Calculated properties

compound; case; theory; remark; stable charge with the Fermi level at the VBM of GaN [e]; stable charge with the Fermi level at the CBM of GaN [e]
O vacancy with added N near the Al2O3/GaN(0001) interface; 0.8 Å deep in a-Al2O3 on Ga-face GaN (0001), interface 1; HISS; "one site in one model; shallow levels aren't counted"; 1; -1
(V_N + 2H) defect near the interface of Si3N4 on the polar surfaces of GaN; 1.4 Å deep in a-Si3N4 on N-face GaN (000-1), interface 2; TASK; "one site in one model; shallow levels aren't counted; the passivant doesn't stay bonded at the defect"; 3; 1
O vacancy close to the GaN(0001)/Al2SiO5 interface; interface 2: N-polar GaN (000-1) vs. amorphous Al2SiO5, site 1.1 Å inside the Al2SiO5, bonded to 2 Al + 1 Si; HISS; "one site in one model; shallow levels aren't counted; a lower structure may be missing"; 2; 0.00
O vacancy close to the GaN(0001)/HfO2 interface; GaN(000-1)/a-HfO2, N face, interface 2, 1.5 Å into a-HfO2, site coordinated by 3 Hf; HISS; "one site in one model; shallow levels aren't counted; a nearby site is lower; a lower state of another sort isn't counted; the defect moves or rebonds away from this site; a lower structure may be missing"; 2; 0.00